Simulation summary

| compound | space group | case | method | minimum optical phonon frequency ω_min at the Γ point (imaginary modes negative) [cm⁻¹] |
|---|---|---|---|---|
| C14H16Cu2N8S4 | P-1 | at 1.5 GPa | r²SCAN+D3(BJ) | 69.03 |
| Hf3Al | Pm-3n | - | PET-MAD-S 1.6 (machine-learned potential) | 74.05 |